Calculated properties

r²SCAN run on Y2MgAl2 [Cmmm] finished: real part ε1 of the complex permittivity for 633 nm light = -7.7, ε2 at 633 nm = 20
r²SCAN run on Ca4Pt3 [R-3m] finished: real part ε1 of the complex permittivity for 633 nm light = -0.13, ε2 at 633 nm = 18
r²SCAN run on TiRuSb [Pnma] finished: real part ε1 of the complex permittivity for 633 nm light = 10, ε2 at 633 nm = 25
r²SCAN run on Sr2Ir3PdGe4 [P-4m2] finished: real part ε1 of the complex permittivity for 633 nm light = -8.7, ε2 at 633 nm = 11